{"formula": "amorphous InGaZnO4", "case": "Ga atom (bonded to 5 O; 1.98 Å from the defect) at an O vacancy (charge +2; the missing O was bonded to 1 In, 1 Ga and 2 Zn; nearest metals Ga at 2.0 Å, Zn at 2.1 Å, Zn at 2.2 Å, In at 2.4 Å and Ga at 3.5 Å)", "xc": "LAK on r2SCAN geometries", "remark": "such values missed their lab check; a learned potential made the glass", "⁷¹Ga NMR quadrupolar coupling parameter C_Q [MHz]": -11.4}